Simulation summary

## monoclinic TaTiO4 (P21/c)
r²SCAN results
largest atomic moment: 0.61 μB
magnetisation: 0.00 T
lead of parallel spins over the best other order: -16 meV per magnetic atom

## trigonal In2C3Te3 (P-3m1)
r2SCAN+rVV10 results
bulk modulus: 47 GPa

## rhombohedral WY6O12 (R-3)
Boltzmann equation in r2SCAN results
share of the lattice thermal conductivity that is tunnelling between modes at 300 K by the Boltzmann equation in r2SCAN: 11.86 %
ratio of the lattice thermal conductivity in r2SCAN at 300 K in the best direction to that in the worst: 1.3
lattice thermal conductivity in r2SCAN at 300 K in the worst direction: 4.06 W/(m K)
mean width of the phonons, as a share of their frequency, in r2SCAN at 300 K: 2.5 %
mean lattice thermal conductivity at 300 K by the Boltzmann equation in r2SCAN: 4.51 W/(m K)

## MgCu6Zn5 (P-3m1)
r²SCAN results
resistivity at 300 K of a square wire 8 nm wide in r2SCAN: 13.7 μΩ cm

## Ga (Fm-3m)
r²SCAN results
computed band gap: 0.00 eV
expt.: Ga (Cmce): band gap 0 eV (a metal, no gap)

## Ta5NbSn2 (P-4m2)
r²SCAN results
shear modulus: 40 GPa
Young's modulus: 111 GPa

## rhombohedral ScSbO3 (R-3)
r2SCAN+rVV10 results
shear modulus: 26 GPa
Young's modulus: 65 GPa

## cubic ZnSr2SbO6 (Fm-3m)
r²SCAN results
computed band gap: 0.00 eV

## InS (P63/mmc)
r2SCAN+rVV10 results
bulk modulus: 32 GPa

## hexagonal Cu7Ge2 (P-62m), (10-10) surface
r²SCAN results
work function: 4.57 eV

## orthorhombic Zn2CuTlAs2S6 (I222)
r²SCAN results
formation energy: -0.51 eV per atom

## cubic Bi6Ga12CdCs4P4 (I-43m)
r²SCAN results
density: 6.54 g/cm³
cohesive energy: 2.73 eV/atom

## cubic Sn2Mg7Sb2 (Fd-3m)
r2SCAN+rVV10 results
magnetic moment: 0.00 μB per atom

## tetragonal Cu2SCl (P-4m2)
r²SCAN results
width of the clear window above the lowest plasmon: 0.09 eV
width of the hyperbolic range of photon energy: 0.40 eV
chroma C*: 7
lightness L*: 45
redness a*: -7
yellowness b*: 2

## triclinic Al2Si4O12 (P-1)
r2SCAN+rVV10 results
lattice thermal conductivity along a at 300 K by the Boltzmann equation in r2SCAN: 26.86 W/(m K)
lattice thermal conductivity along b at 300 K by the Boltzmann equation in r2SCAN: 27.53 W/(m K)
lattice thermal conductivity along c at 300 K by the Boltzmann equation in r2SCAN: 3.12 W/(m K)
free path beyond which half of the heat is carried at 300 K by the Boltzmann equation in r2SCAN: 38.6 nm
mean lattice thermal conductivity with one isotope of each element at 300 K by the Boltzmann equation in r2SCAN: 19.81 W/(m K)
share of the heat-carrying phonons' scattering that is by four-phonon collisions at 300 K by the Boltzmann equation in r2SCAN: 8.2 %

## orthorhombic vanadium monohydride (Cccm), (110) surface
r²SCAN results
work function: 4.46 eV